Simulation summary

At the r2SCAN-L level, Nb₆CoRh (Pm-3, cubic) (1/1 superlattice) shows a computed band gap of 0.00 eV. At the DFT (PBEsol) level, HfPb2 (Cmcm) shows a computed band gap of 0.00 eV.